First-principles data

HgAl2GeSb4 (space group I-42m) (temperature: 300, grain: 50) was studied in Boltzmann equation in PET-MAD, on a structure that the potential relaxed and DFT didn't, where its mean phonon thermal conductivity κ_ph at 300 K and 50 nm grain size from the Boltzmann transport equation with a machine-learned interatomic potential equals 1.96 W/m·K. Within Boltzmann equation in PET-MAD, on a structure that the potential relaxed and DFT didn't, HgGa₂SnAs₄ (space group I-42m, no. 121) (temperature: 300, grain: 50) is found to have a mean phonon thermal conductivity κ_ph at 300 K and 50 nm grain size from the Boltzmann transport equation with a machine-learned interatomic potential of 2.40 W/m·K.